Simulation summary

At the PBE0-D3(BJ) level, gaseous Ba(NMe2)2 shows a Ba-N internuclear separation (center-ligand) of 2.384 Å, an intrinsic atomic orbital (IAO) charge of the central Ba atom of 1.93 e and a Bader charge of the central Ba atom of 1.49 e.